Q: What does harmonic transition-state theory on r2SCAN+rVV10//rev-vdW-DF2 give for the reaction CH2CHCH* → CHCHCH* + H* on Ni-terminated δ-Ni2Si(100) (axes b < a < c) (remark: the same calculation in rev-vdW-DF2 missed its lab check on barriers)?
A: The log10 of the rate constant of the forward reaction in s⁻¹ at 200 °C is 8.3, the log10 of the rate constant of the forward reaction in s⁻¹ at 300 °C is 9.1, the log10 of the rate constant of the forward reaction in s⁻¹ at 400 °C is 9.7 and the 300 °C reverse rate constant per site at unit coverages, log10(k/s⁻¹) is 7.9.

Q: What does HSE06 on r2SCAN+rVV10 geometries give for a nonpolar o-phase (Pbcn) ZrO2 (100) film with 6 layers of metal ions and vacuum on both sides (Miller indices referred to a 5.0 × 5.6 × 5.2 Å cell, under +1.5% biaxial strain, clean surfaces) (remark: not checked against measurements; the Pbcn crystal isn't quite a minimum)?
A: The surface energy per unit area (mean of both faces, relative to the equally strained crystal) is 1.77 J/m2, the total energy referenced to the zero-strain bulk monoclinic phase (space group P21/c) is 657.5 meV per cation and the absolute difference in E_vac between the top and bottom surfaces is 0.00 eV.

Task: estimate the r2SCAN+rVV10//rev-vdW-DF2 result for decomposition of adsorbed Rh(CH2CHCH2)2 to adsorbed Rh(CH2CHCH2) and adsorbed CH2CHCH2 on the Rh(111) surface (remark: this method puts whole depositions too far uphill; the slab's lower magnetic state isn't used).
Answer: Δ_rE for separately adsorbed species -0.17 eV

Task: estimate the HSE06 (partly with r2SCAN force constants) + T-matrix and Boltzmann transport result for interstitial O in zinc-blende GaP in F-43m (charge -2, no free-carrier scattering, 1e20 defects/cm³, 300 K, relaxation-time approximation) (remark: the same calculation in r2SCAN missed its lab check on dopants that give free carriers; the defect's scattering is probably a little low).
Answer: frequency below which phonons carry 50% of the heat 1.4 THz and phonon MFP Λ at κ_cum/κ_L = 50% 680 nm

Q: What does transition-state theory on ωB97M-V//PBE0-D3(BJ) give for the gas-phase reaction Hf(NMe2)3(NiPr2) → Hf(NHiPr)(NMe2)3 + propene (remark: not checked against measurements)?
A: The decadic logarithm of k∞ in s⁻¹ at a temperature of 200 °C is -18.5, the decadic logarithm of k∞ in s⁻¹ at a temperature of 300 °C is -13.0 and the decadic logarithm of k∞ in s⁻¹ at a temperature of 400 °C is -9.1.

Q: What does B3LYP-D4/C-PCM with no outer waters give for [MoO3(C2H3NO2)]²⁻(aq) (distorted trigonal bipyramidal, singlet, ligand bound by 1 O on N and 1 carbonyl O; ligand, in any protonation state: acetohydroxamate)?
A: The zero-point energy correction is 167.6 kJ mol⁻¹ and the Mo coordination number is 5.

Q: What does a collision-limit estimate on ωB97M-V//PBE0-D3(BJ) give for the gas-phase reaction Ir(Me-amd)(cod) → Ir(Me-amd) + cod (Me-amd: N,N'-dimethylacetamidinato, cod: 1,5-cyclooctadiene) (remark: not checked against measurements)?
A: The upper-limit estimate of log10(k_∞ / s⁻¹) at T = 200 °C is -30.4, the upper-limit estimate of log10(k_∞ / s⁻¹) at T = 300 °C is -21.4 and the upper-limit estimate of log10(k_∞ / s⁻¹) at T = 400 °C is -15.1.

Q: What does RPBE give for Al at the Σ9 (114)[1-10] symmetric tilt grain boundary in fcc Cu (one solute atom per 1.08 nm²) (remark: the same calculation in r2SCAN missed its lab check)?
A: The E_seg at the most favorable segregation site, relative to a substitutional site in bulk Cu (negative if bound) is -0.03 eV.

Q: What does optB88-vdW//rev-vdW-DF2 give for the reaction Mo((CH3)3CNH)(NH2)* → Mo((CH3)3CN)(NH2)* + H* on Mo/N-terminated β-Mo2N(001) (remark: the same calculation in rev-vdW-DF2 missed its lab check; the program warned about an electronic state; the barrier may be too low, as DFT didn't follow the whole path)?
A: The activation barrier relative to the adsorbed reactant is 1.02 eV.

Task: estimate the RPBE on r2SCAN geometries result for Ru on Ag's site at the intrinsic stacking fault on (111) in Ag in Fm-3m (remark: not checked against measurements).
Answer: ΔE_seg (site adjacent to the fault plane, nearest position, negative = segregation favored) 0.044 eV and ΔE_seg (most favorable site near the fault, negative = segregation favored) 0.001 eV

Q: What does r2SCAN ΔSCF on r2SCAN+rVV10 geometries give for a C atom (bonded to H, 2 C and Ru; one of 10 alike) of intact adsorbed RuCp2 on clean α-Al2O3(0001) surface (coverage 0.73 × 10¹⁴ cm⁻²) (remark: not checked against measurements)?
A: The core-level C 1s binding-energy shift (relative to C bonded to H, 2 C and Ru in gaseous RuCp2) is 0.26 eV, the initial-state part of the C 1s shift (relative to C bonded to H, 2 C and Ru in gaseous RuCp2) is 1.00 eV and the final-state (screening) part of the C 1s shift (relative to C bonded to H, 2 C and Ru in gaseous RuCp2) is -0.74 eV.

Q: What does GGA-PBEsol give for cation-codoped polar orthorhombic ZrO2 containing Y (6.25% of cation sites) and Nb (6.25% of cation sites) (stress-free, Zr28Y2Nb2O64 SQS supercell, one configuration) (remark: not checked against measurements)?
A: The orientationally averaged ε_∞ is 5.56.

Q: What does HSE06-D3(BJ)//r2SCAN+rVV10 with a ωB97M-V cluster correction give for the etch step (*Si)SiCl3 + HCl(g) → *SiH + SiCl4(g) (HCl breaking the last Si-Si back bond; once the site has reacted with 2 Cl2; Ge in place of one of the site's Si neighbours) on Cl-terminated Si(100)-(2×1), one Cl per dimer atom (1.18 nm² supercell) (remark: not checked against measurements; includes the strain of a crowded layer)?
A: The E_ads of the reactant prior to reaction (more negative = stronger binding) is -0.20 eV.

Q: What does r²SCAN give for the impurity-diffusion jump of one magnesium atom into a neighboring niobium vacancy in columbium (Nb) in Im-3m (d = 2.86 Å, Δ(x, y, z) = (0.5, 0.5, 0.5) in fractional coordinates) (remark: not checked against measurements)?
A: The migration barrier is 0.60 eV.

Task: estimate the ωB97M-V/SMD//B3LYP-D4 with no outer waters result for [Ru(C2H3O2)(H2O)5]⁺ in aqueous solution (octahedral, singlet, ligand bound by 1 carboxyl O; ligand, in any protonation state: acetate).
Answer: intrinsic atomic orbital (IAO) charge of the Ru atom 0.91 e, intrinsic atomic orbital charge on the acetate ligand -0.66 e, mean IAO partial charge on the H₂O ligands 0.15 e and q_IAO(most positive H) 0.434 e

Q: What does r2SCAN on HSE06 geometries give for a Pt substitutional on Si in beta-trisilicon tetranitride (charge -1, spin 1/2, about C1 symmetry, nucleus: Si with 4 N at 1.66 to 1.75 Å, 3.18 Å from the atom with the most spin, mean of 2 alike) (remark: the isotropic part lacks core polarization)?
A: The isotropic ²⁹Si hyperfine parameter A_iso is 10.5 MHz and the ²⁹Si anisotropic hyperfine parameter b (with A∥ = a + 2b) is -1.21 MHz.

Task: estimate the r2SCAN+rVV10 result for monoclinic HfO2, space group P21/c, with Ce substituted on 6.25% of the cation sublattice (in-plane lattice fixed to the polar phase's (111) plane at +3% biaxial strain, most stable orientation of this phase, one Hf30Ce2O64 special quasirandom structure).
Answer: density ρ 10.127 g/cm3 and effective polar phonon frequency ω_eff 325 1/cm

Q: What does r²SCAN give for aluminium arsenide (AlAs) in F-43m (tensile axis ∥ [100], all other σ_ij = 0)?
A: The ε_trans along [010] at ε_axial = +15% is -3.6 %, the ε_trans along [010] at ε_axial = +17.5% is -3.9 %, the ε_trans along [010] at ε_axial = +20% is -4.2 %, the ε_trans along [010] at ε_axial = +22.5% is -4.4 %, the ε_trans along [010] at ε_axial = +25% is -4.6 % and the ε_trans along [010] at ε_axial = +27.5% is -4.7 %.

Task: estimate the LAK on r2SCAN geometries result for β-Ga2O3:Hf (C2/m, [Hf] = 6.3×10²⁰ cm⁻³, on 1.67% of Ga sites) (neutral impurity under periodic boundary conditions, site surrounded by 6 O, cell held at the undoped r2SCAN lattice, without spin-orbit coupling) (remark: not checked against measurements).
Answer: rms electron–impurity matrix element times supercell volume at momentum transfer 0.56 Å⁻¹, 0.92 eV from the band edge 10 eV Å³

Task: estimate the r2SCAN+rVV10 result for the reaction RuO4 → RuO3* + O* at a full inhibitor layer of trimethylamine (bound by NMe3 → C3H8N* + ½ H2; 3.2 per nm²), less one molecule per cell, on clean Ru(0001) (surface cell area 1.57 nm²) (remark: not checked against measurements; an unconfirmed saddle).
Answer: TS energy relative to separated reactants -5.36 eV and change in transition-state energy due to the inhibitor (inhibited − uninhibited, most favorable site on each) -0.10 eV

Q: What does ωB97M-V//ωB97X-D3(BJ) give for the gas-phase dissociative electron attachment e⁻ + MgCl(NCO) → Mg(NCO) + Cl⁻ (remark: not checked against measurements)?
A: The 0 K thermochemical threshold energy is 1.25 eV.

Task: estimate the binary-encounter-Bethe (BEB) theory on Hartree-Fock orbitals with an ωB97M-V threshold result for gaseous Ir(Me-amd)(C2H4)2 (name: (N,N'-dimethylacetamidinato)bis(ethylene)iridium) (remark: not checked against measurements; Hartree-Fock's electronic state may differ from DFT's).
Answer: Maxwellian electron-impact ionization rate coefficient at T_e = 2 eV 1.5e-15 m³/s, Maxwellian electron-impact ionization rate coefficient at T_e = 3 eV 9e-15 m³/s, Maxwellian electron-impact ionization rate coefficient at T_e = 5 eV 4.8e-14 m³/s and Maxwellian electron-impact ionization rate coefficient at T_e = 10 eV 2.3e-13 m³/s

Q: What does ωB97M-V/SMD//B3LYP-D4 give for the aqueous cleavage of the Si-O bond of SiF3-OPO(OH)2 (a cluster model of phosphosilicate glass) by F⁻ (plus 3 explicit H2O, etchant conc. 1 M, proceeding associatively) (remark: this method missed its lab check; no saddle was found, so a constrained structure stands in for it)?
A: The electronic energy of TS1 (Si–O bond formation) relative to the isolated reactants is -92.8 kJ mol⁻¹.

Q: What does HSE06//r2SCAN+rVV10 give for the removal of one surface atom as H2O(g) on hydroxylated (0001) surface of α-quartz SiO2, initially with 9.7 geminal silanol groups nm⁻², after adsorbing 0.7 HCl nm⁻² (1.44 nm² supercell) (remark: not checked against measurements; an upper bound)?
A: The energy of removal at the most favourable site found, using surface ligands where any are needed is 0.74 eV.

Q: What does a mean-field microkinetic model on r2SCAN+rVV10//rev-vdW-DF2 (worse than guessing on published processes) give for thermal ALD of RuSi on Ru/Si-terminated CsCl-type RuSi(110) from Ru(chd)(CO)3, then SiH4, then H2 (doses: 10 Pa for 2 s then 100 Pa for 10 s then 100 Pa for 10 s, with 5 s purges, chd: 1,3-cyclohexadiene) (remark: this model missed its lab check; growth from the precursor alone may be false; the model has no sink for the precursor's carbon, so any that stays limits growth; no growth of RuSi, with solid SiC favoured; that may be false, as this functional puts deposition too far uphill)?
A: The net GPC (Ru, 200 °C) is 0.00 atoms/nm², the net GPC (Si, 200 °C) is 0.00 atoms/nm², the net GPC (Ru, 300 °C) is 0.00 atoms/nm² and the net GPC (Si, 300 °C) is 0.00 atoms/nm².

Task: estimate the B3LYP-D4/C-PCM result for the aqueous cleavage of the Si-O bond of Si(CH3)3-OSi(OH)3 (a cluster model of a silylated oxide or low-k film) by F⁻ with NH4⁺ (3 further explicit waters, etchant at 1 mol/L, its parts already together, associative path) (remark: this method missed its lab check).
Answer: Gibbs energy change at 25 °C on going from the structure at the foot of the ωB97M-V barrier to the one at its top 96.1 kJ mol⁻¹

Task: estimate the ωB97M(2)//PBE0-D3(BJ) result for the gas-phase reaction Sn(OEt)4 → SnH(OEt)3 + MeCHO (remark: not checked against measurements).
Answer: enthalpy of activation at 298 K (one step) 193.7 kJ mol⁻¹

Q: What does TASK on r2SCAN+rVV10 geometries give for (0001)-oriented wurtzite Al0.67Sc0.33N between short-circuited titanium-terminated TiN(111) electrodes (8 cation planes thick, ordered alloy with zigzag chains of the rarer cation, rock-salt TiN strained to fit the film, abrupt single-domain model, with 1 N added for each outermost cation at its top interface) (remark: not checked against measurements; the electrode is strained by up to 5.6%; an electrode reconstructed)?
A: The change in mean electron barrier of both interfaces on polarization reversal (P_up − P_down) is -0.59 eV.

Task: estimate the r2SCAN+rVV10 result for wurtzite Al0.67Sc0.33N with Ti on 8.33% of the cation sites and C on 8.33% of the anion sites (stress-free, one quasi-random Al28Sc16Ti4C4N44 cell) (remark: this method missed its lab check).
Answer: ordinary component of the high-frequency dielectric tensor, E ⊥ c 5.58 and extraordinary component of the high-frequency dielectric tensor, E ∥ c 5.95

Q: What does transition-state theory on r2SCAN+rVV10 give for one HCl molecule in hydrogenated a-C containing 36 atom % H (C96H54 supercell) (at the bottleneck of one cell, ring of 24 C atoms, centered 1.65 Å from the nearest atom of the unperturbed glass, shortest H–C distance 1.62 Å) (remark: not checked against measurements; the glass is a bond-switching model; for the intact gas, which may also react with the glass; a lower path may be missing; uncertain by an order of magnitude or more; a real film may be far more permeable)?
A: The log10 of that cell's dilute-gas permeability in mol/(m s Pa) at 200 °C is -33.9 and the log10 of that cell's dilute-gas permeability in mol/(m s Pa) at 400 °C is -28.4.

Task: estimate the r2SCAN-D4//ωB97X-D3(BJ) result for the gas-phase dissociation InMe(hfac) → In(hfac) + CH3 (hfac: hexafluoroacetylacetonato) (remark: not checked against measurements).
Answer: bond cleavage energy at 0 K 0.66 eV

Task: estimate the RPBE on rescaled r2SCAN geometries result for a free-standing 1.05 nm thick (110) film of RhAl in Pm-3m (5 atomic layers, with 8 H atoms/nm² adsorbed in an ordered layer on the top face, 300 K, current along [1-10]) (remark: not checked against measurements).
Answer: ballistic electrical conductance per unit transverse length 5.12 G₀/nm, ballistic conductance per unit area 0.371 ×10¹⁵ S/m², ballistic conductance per area normalized to the bulk value 0.885, ratio of electrical conductivity to that of the bulk for a common constant relaxation time 0.738 and ballistic conductance normalized to the clean-film value in the same crystallographic direction 0.970